1. NiMn2O6 (C2/m): r2SCAN+U+rVV10 mean Bader charge (Ni) 1.54 e, mean Bader charge (Mn) 1.99 e, mean Bader charge (O) -0.92 e
2. MoCoPt6 (C2/m): r²SCAN mean Bader charge (Mo) 1.31 e, mean Bader charge (Co) 0.73 e, mean Bader charge (Pt) -0.34 e
3. Rb2TlHgCl5 (Cmcm): r2SCAN+rVV10 mean Bader charge (Rb) 0.86 e, mean Bader charge (Tl) 0.69 e, mean Bader charge (Hg) 0.94 e, mean Bader charge (Cl) -0.67 e
4. Rb3CePu2O9 (Cm): r2SCAN+U mean Bader charge (Rb) 0.85 e, mean Bader charge (Ce) 2.37 e, mean Bader charge (Pu) 2.62 e, mean Bader charge (O) -1.13 e
5. Y2AuAl6Si4 (R-3m): r²SCAN mean Bader charge (Y) 1.65 e, mean Bader charge (Au) -4.02 e, mean Bader charge (Al) 1.86 e, mean Bader charge (Si) -2.61 e
6. MnFe3 (Imm2): r²SCAN mean Bader charge (Mn) 0.21 e, mean Bader charge (Fe) -0.07 e
7. Hf2TiNi3PdAs4 (Pm): r²SCAN mean Bader charge (Hf) 1.70 e, mean Bader charge (Ti) 1.42 e, mean Bader charge (Ni) -0.22 e, mean Bader charge (Pd) -0.47 e, mean Bader charge (As) -0.92 e
8. Th(SO4)2·9H2O (P2_1/m): r2SCAN+rVV10 mean Bader charge (Th) 3.03 e, mean Bader charge (H) 0.64 e, mean Bader charge (S) 4.09 e, mean Bader charge (O) -1.34 e
9. Sr3Ag2As4 (C2/m): r2SCAN+rVV10 mean Bader charge (Sr) 1.44 e, mean Bader charge (Ag) -0.26 e, mean Bader charge (As) -0.95 e
10. Ra3Sc2O5F2 (I4/mmm): r²SCAN mean Bader charge (Ra) 1.61 e, mean Bader charge (Sc) 2.06 e, mean Bader charge (O) -1.43 e, mean Bader charge (F) -0.89 e
11. SrZn3 (Pnma): r²SCAN mean Bader charge (Sr) 1.35 e, mean Bader charge (Zn) -0.45 e
12. KNa4SnSb3 (P2_1/c): r2SCAN+rVV10 mean Bader charge (K) 0.74 e, mean Bader charge (Na) 0.81 e, mean Bader charge (Sn) 0.26 e, mean Bader charge (Sb) -1.41 e
13. SrPd2Au (R-3m): r²SCAN mean Bader charge (Sr) 1.39 e, mean Bader charge (Pd) -0.43 e, mean Bader charge (Au) -0.53 e
14. K2YNpSe4 (P2/m): r2SCAN+rVV10 mean Bader charge (K) 0.80 e, mean Bader charge (Y) 1.97 e, mean Bader charge (Np) 1.80 e, mean Bader charge (Se) -1.34 e
15. K2NiCl6 (Fm-3m): r2SCAN+U+rVV10 mean Bader charge (K) 0.88 e, mean Bader charge (Ni) 1.13 e, mean Bader charge (Cl) -0.48 e
16. ordered Ba0.8Ca0.2S (R-3m): r2SCAN+rVV10 mean Bader charge (Ba) 1.45 e, mean Bader charge (Ca) 1.55 e, mean Bader charge (S) -1.47 e
17. EuMn2Sb2 (P-3m1): r2SCAN+rVV10 mean Bader charge (Eu) 1.35 e, mean Bader charge (Mn) 0.72 e, mean Bader charge (Sb) -1.39 e
18. Tb16B4Br23 (C2/m): r2SCAN+rVV10 mean Bader charge (Tb) 1.64 e, mean Bader charge (B) -2.33 e, mean Bader charge (Br) -0.74 e
19. CaMgAsI (R-3m): r2SCAN+rVV10 mean Bader charge (Ca) 1.48 e, mean Bader charge (Mg) 1.59 e, mean Bader charge (As) -2.32 e, mean Bader charge (I) -0.76 e
20. LiSeF5 (Cc): r²SCAN mean Bader charge (Li) 0.92 e, mean Bader charge (Se) 2.46 e, mean Bader charge (F) -0.68 e
21. Ti4Ru (R-3m): r²SCAN mean Bader charge (Ti) 0.72 e, mean Bader charge (Ru) -2.87 e
22. LaSc5Al3 (P6_3/mcm): r²SCAN mean Bader charge (La) 0.47 e, mean Bader charge (Sc) 1.23 e, mean Bader charge (Al) -2.20 e
23. LiCmO2 (P2_1/c): r²SCAN mean Bader charge (Li) 0.88 e, mean Bader charge (Cm) 2.02 e, mean Bader charge (O) -1.45 e
24. Fe4Ir5Zn (P4/mmm): r²SCAN mean Bader charge (Fe) 0.86 e, mean Bader charge (Ir) -0.80 e, mean Bader charge (Zn) 0.58 e